Computed values

Formula; Space group; System; Theory; Remark; Result; measured
monoclinic ZrNb₄; C2/m; in the TiNb₄ lattice; HSE06; -; electronic DOS in a window of about ±0.2 eV centered on the Fermi energy 1.123 states/eV per atom; -
Li2Mg2SbP; P4mm; -; HSE06; -; V/N 21 Å^3/atom; -
hexagonal La2O3; P-3m1; +1.5% uniaxial strain along [11-20]; PBEsol; -; "lowest optical phonon frequency at Γ (imaginary shown as negative) 103.2 cm^-1; direction-averaged optical dielectric constant 4.890; long-wavelength refractive index n∞ averaged over polarisation directions 2.211"; unstrained La2O3 (P-3m1): electronic permittivity 4 (refractive index squared), refractive index 1.89 (at 2000 nm)
trigonal ZnGeTeO₆; P312; -; HSE06; doubtful: it includes the strain energy of another functional's geometry; formation energy -1.3 eV/atom; -